At the PBEsol on HSE06 geometries level, Hf-site Sr in monoclinic HfO$_2$ (P2$_1$/c, #14) (charge -1, spin 1/2, about C1 symmetry, nucleus: Hf with 7 O at 1.97 to 2.30 Å, 2.09 Å from the atom with the most spin) (remark: this charge is never the stable one; the isotropic part lacks core polarization) shows an isotropic hyperfine coupling constant of ¹⁷⁷Hf of -15.4 MHz and a dipolar ¹⁷⁷Hf hyperfine coupling constant T (A∥ = a$_{iso}$ + 2T) of -0.99 MHz.

At the PBEsol on HSE06 geometries level, the complex formed by Hf-site La and Hf-site La in hafnon (HfSiO$_4$) (charge -1, spin 1/2, about C2h symmetry, nucleus: Hf with 8 O at 2.07 to 2.33 Å, 4.51 Å from the atom with the most spin, mean of 2 alike) (remark: the isotropic part lacks core polarization) shows an isotropic hyperfine coupling constant of ¹⁷⁷Hf of -0.72 MHz and a dipolar ¹⁷⁷Hf hyperfine coupling constant T (A∥ = a$_{iso}$ + 2T) of 1.76 MHz.

According to DD-PBE0 on HSE06 geometries, Si on Hf's site next to Si on Hf's site in HfZrO4 (Pc) (polar orthorhombic phase, Hf and Zr in alternate (001) planes, charge -1, spin 1/2, about C1 symmetry, nucleus: Hf with 7 O at 2.01 to 2.27 Å, 3.42 Å from the atom with the most spin) (remark: hardly checked against measurements for such a metal; this charge is never the stable one; the isotropic part lacks core polarization) has an isotropic hyperfine coupling constant of ¹⁷⁷Hf of -9.54 MHz and a dipolar ¹⁷⁷Hf hyperfine coupling constant T (A∥ = a$_{iso}$ + 2T) of 2.41 MHz.

According to HSE06, the complex formed by a Li interstitial and Si-site Hf in α-quartz SiO$_2$ (charge 0, spin 1/2, about C2 symmetry, nucleus: Hf with 4 O at 1.94 to 2.05 Å, part of the defect and with the most spin) (remark: hardly checked against measurements for such a metal; this charge is never the stable one; the orbital term is left out, and may be large; the isotropic part lacks core polarization) has an isotropic hyperfine coupling constant of ¹⁷⁷Hf of 704 MHz and a dipolar ¹⁷⁷Hf hyperfine coupling constant T (A∥ = a$_{iso}$ + 2T) of 7.25 MHz.